DFT results

With DFT-PBEsol, we obtain for MgBaO2 (Cmcm, No. 63) an aggregate shear-wave velocity V_S of 2.813 km/s and a Debye characteristic temperature from elastic data of 376.0 K. With PET-MAD-S 1.6 (machine-learned potential), we obtain for InSnRbF6 (P1, No. 1) (remark: doubtful) a Hill shear modulus of 11.81 GPa, an E_Hill of 29.65 GPa, a VRH Poisson's ratio of 0.255, a polycrystalline longitudinal sound velocity of 2.779 km/s, an aggregate shear-wave velocity V_S of 1.593 km/s and a Debye characteristic temperature from elastic data of 204.2 K. With DFT-PBEsol, we obtain for InLiTiZr (P4mm, No. 99) an in-plane ρλ product of 38.93 10⁻¹⁶ Ω m², a (ρλ)_c of 36.37 10⁻¹⁶ Ω m², a VRH Poisson's ratio of 0.306, a polycrystalline longitudinal sound velocity of 4.790 km/s, an aggregate shear-wave velocity V_S of 2.534 km/s and a Debye characteristic temperature from elastic data of 320.0 K. Calculations on LiK2OCl (P4/mmm, No. 123) with DFT (LDA) yield an E_form of -1.79 eV/atom. With DFT-r2SCAN, we obtain for ZnPSe (Pmn21, No. 31) an E_form of -0.16 eV/atom. With M06-SX, we obtain for RbP3 (I4/mcm, No. 140) a computed energy gap of 2.09 eV. With PBEsol+D3(BJ), we obtain for In6Te5S (Cm) a directional harmonic mean hole mass ⟨1/m_h*⟩⁻¹ of 0.104 m0 and a mixing enthalpy with respect to R-3m InTe and R-3m InS of 11.46 meV/atom. With GFN1-xTB (tight binding), we obtain for WZrS4 (Cm, No. 8) (remark: doubtful: it relaxed to a cell whose proportions differ from the given one's by over 8%) a computed energy gap of 0.18 eV. With SG4, we obtain for AuRb3Br2 (Immm, No. 71) (remark: without LO-TO splitting) a highest-frequency Γ mode without LO–TO splitting of 80 1/cm. Calculations on ordered KSn0.5Ge0.5Br3 (R3, No. 146) with DFT-r2SCAN (remark: doubtful: this method may have relaxed the cell to another structure than the given one; without LO-TO splitting) yield a highest-frequency Γ mode without LO–TO splitting of 200 1/cm. With DFT-PBEsol, we obtain for Ga2InAuLa (Imm2, No. 44) an E_form of -0.63 eV/atom. With DFT-PBEsol, we obtain for A15 Cr3Ge (-4.5% biaxial strain in the (111) plane, other dimensions held) (remark: without LO-TO splitting) a highest-frequency Γ mode without LO–TO splitting of 395 1/cm. With DFT-PBEsol, we obtain for La3SbBiAs (C2/c, No. 15) a lowest optical phonon frequency at Γ (imaginary shown as negative) of 62.37 1/cm. With vdW-DF-C09, we obtain for Cd2Na3Cl7 (I4/mmm, No. 139) (remark: without LO-TO splitting) a highest-frequency Γ mode without LO–TO splitting of 301 1/cm. Calculations on Cu2BaP2 (I4/mmm, No. 139) with MS1 yield an average DOS within approximately ±0.2 eV of the Fermi level of 0.496 states/eV per atom. With DFT-PBEsol, we obtain for Al2Ni3Ca (P6/mmm, No. 191) (at 4 GPa) a volume of 14.3 Å³ per atom. Calculations on boron monoselenide (R-3m, No. 166) (+0.8% biaxial strain in the (0001) plane) with PET-MAD-S 1.6+D3(BJ) (machine-learned potential) (remark: without LO-TO splitting) yield a highest-frequency Γ mode without LO–TO splitting of 1008 1/cm. With DFT-r2SCAN, we obtain for ordered PbS0.5Se0.5 (R-3m, No. 166) (remark: without LO-TO splitting) a highest-frequency Γ mode without LO–TO splitting of 190 1/cm. With DFT-r2SCAN, we obtain for TiLa2SrO6 (R-3, No. 148) a lowest optical phonon frequency at Γ (imaginary shown as negative) of 99.84 1/cm, an average lattice thermal conductivity at 300 K of 2.125 W m-1 K-1, a basal-plane (⊥ c) lattice thermal conductivity at T = 300 K of 2.145 W m-1 K-1, a lattice contribution to the c-axis thermal conductivity at 300 K of 2.086 W m-1 K-1 and a direction-averaged lattice contribution to the thermal conductivity at 300 K with every element isotopically pure of 2.126 W m-1 K-1. Calculations on GaZnAu4Sc2 (P4/mmm, No. 123) with DFT-PBEsol yield a bulk elastic modulus of 126 GPa. With AM05, we obtain for AlBN2 (R3m) a computed energy gap of 2.86 eV. With DFT (LDA), we obtain for L12 Rh3Ta an average DOS within approximately ±0.2 eV of the Fermi level of 0.509 states/eV per atom and a mean Fermi speed of 5.526 10⁵ m/s. With DFT-PBEsol, we obtain for BiZnTa (I4/mmm, No. 139) a lowest optical phonon frequency at Γ (imaginary shown as negative) of 69.48 1/cm. Calculations on Ba2Se2S (P-1, No. 2) with TM yield a directional harmonic mean hole mass ⟨1/m_h*⟩⁻¹ of 1.119 m0.